| compound | space group | system | functional | remark | result |
|---|---|---|---|---|---|
| Ba$_{3}$N$_{3}$Os | P6$_{3}$/m | carriers: holes | HSE06 with spin-orbit coupling where it matters, at 300 K | without spin-orbit coupling | density of states effective mass of holes calculated with the HSE06 hybrid functional 2.30 m_0 |
| Co$_{4}$Ir | I4/m | - | DFT-r2SCAN | - | net magnetization 1.73 μ_B/atom |
| Bi$_{2}$IO$_{4}$Y | P4/mmm | - | r2SCAN+rVV10 | - | theoretical density 7.94 g cm⁻³; formation energy with respect to competing phases -66 meV atom⁻¹; E$_{coh}$ per atom 4.91 eV per atom |
| AgSnY | P6$_{3}$mc | - | DFT-r2SCAN | - | G 46 GPa; Young's modulus E 115 GPa |